Calculated properties

r2SCAN predicts that RhAg2Zn3 (Cmmm, orthorhombic) has a mean Bader basin volume (Rh) of 17.1 Å³, a mean Bader basin volume (Ag) of 17.3 Å³ and a mean Bader basin volume (Zn) of 12.3 Å³.
r²SCAN+U gives Pb5Ti5O14 (P1, triclinic) a mean Bader basin volume (Pb) of 21.6 Å³, a mean Bader basin volume (Ti) of 8.1 Å³ and a mean Bader basin volume (O) of 13.4 Å³.
r2SCAN gives Ti6RuSn2 (P-62m, hexagonal) a mean Bader basin volume (Ti) of 13.0 Å³, a mean Bader basin volume (Ru) of 25.9 Å³ and a mean Bader basin volume (Sn) of 28.5 Å³.
r2SCAN gives La3Al (Pm-3m, cubic) a mean Bader basin volume (La) of 29.2 Å³ and a mean Bader basin volume (Al) of 36.3 Å³.
r²SCAN+U predicts that V7Sb3O24 (P1, triclinic) has a mean Bader basin volume (V) of 7.6 Å³, a mean Bader basin volume (Sb) of 8.7 Å³ and a mean Bader basin volume (O) of 17.0 Å³.
r²SCAN+rVV10 gives AlZrBr7 (Pc, monoclinic) a mean Bader basin volume (Al) of 5.4 Å³, a mean Bader basin volume (Zr) of 13.3 Å³ and a mean Bader basin volume (Br) of 39.1 Å³.
r2SCAN predicts that NbW2Mo8 (C2/m) has a mean Bader basin volume (Nb) of 14.0 Å³, a mean Bader basin volume (W) of 17.0 Å³ and a mean Bader basin volume (Mo) of 15.8 Å³.
r2SCAN gives NbBeSi (Pnma) a mean Bader basin volume (Nb) of 14.3 Å³, a mean Bader basin volume (Be) of 3.1 Å³ and a mean Bader basin volume (Si) of 20.4 Å³.